Calculated properties

Calculations on the (100) surface plane of zircon-type yttrium chromate(V) (terminated by O over YCrO<sub>2</sub>) with DFT-r2SCAN yield an on-site magnetic moment μ of the outermost Cr atoms of 0.62 Bohr magnetons.

Calculations on the (10-10) surface of MgZn7O8 (P3m1) (ending in Zn2O2 over MgZnO2, from the bulk band edges) with DFT-r2SCAN yield a CBM depth below vacuum of 4.8 eV.

Calculations on Se vacancy in MgZnSeS (R3m) (in the growth that favours it most) with r2SCAN with HSE06 band edges yield an E<sub>form</sub> at the VBM (q = +2) of -0.85 eV, an E<sub>form</sub> at the VBM (q = +1) of 1.18 eV, an E<sub>form</sub> at the VBM (q = 0) of 2.56 eV, an E<sub>form</sub> at the VBM (q = -1) of 5.33 eV and an E<sub>form</sub> at the VBM (q = -2) of 8.17 eV.

Calculations on the AlB<sub>2</sub>Rh<sub>5</sub>Sc<sub>2</sub> (210) surface (P4/mbm) (terminated by Rh<sub>2</sub>B<sub>2</sub> over Rh) with DFT-r2SCAN yield a work function of 4.8 eV.